Calculated properties

Formula  Case  Functional  Minimum bond length from adsorbed-species oxygen to surface molybdenum [Å]
O adatom on the Mo(321) surface with an initial F areal density of 10.8 nm⁻²  supercell area of 1.11 nm²  rev-vdW-DF2  1.99